formula, case, theory, remark, result
surface-fluorinated bixbyite In2O3(111) (F coverage: 3.4 atoms/nm²), "ligand transfer F* + Al(CH3)3 → CH3* + AlF(CH3)2, which hands CH3 to a top In atom (originally bonded to 3 O and 3 F; already with 2 CH3 in place of as many F; already 2.7 Å from its original site), 1.78 nm² slab cell", rev-vdW-DF2//r2SCAN+rVV10, r2SCAN+rVV10 missed its lab check on barriers; a higher saddle may lie on the way; other bonds change too; the reagent may bind far more strongly at the surface's O, "effective barrier including desorption, defined as the largest rise from any state to a later state 2.33 eV"
reaction Ru(Me-amd)2(CO)2* → Ru(CH3NC(CH3)NCH2)(Me-amd)(CO)2* + H* on Ru(10-15) precovered with 10.6 B per nm², "1.69 nm² cell, Me-amd: N,N'-dimethylacetamidinate", r2SCAN+rVV10//rev-vdW-DF2, "the same calculation in rev-vdW-DF2 missed its lab check on clean surfaces' barriers; the surface itself rearranges; a bond is so stretched that an adsorbate may be little more than its pieces; the barrier may be far too high, as the path may not begin at the reactant's lowest pose; the search may have missed a lower arrangement of the layer", transition-state energy relative to the adsorbed reactant 0.73 eV